Computed values

Si(100)-(2×1), with one H on each dimer atom, reaction Si-H* + CoCp2 → Si-Co(C5H5)* + CpH (ligand exchange on a hydrogen-ended surface), 1.18 nm² cell; r2SCAN+rVV10 (remark: not checked against measurements; its electronic state is in doubt); reaction energy from separated reactants to separated products 1.11 eV; E_des (product) 0.91 eV
appearance of Cl⁺ from gaseous InCl(PH3) under electron impact (co-products: In(PH3) + 2 e⁻); B2GP-PLYP-D3(BJ)//ωB97X-D3(BJ) (remark: not checked against measurements); minimum energy thermochemically required for the reaction at 0 K 17.37 eV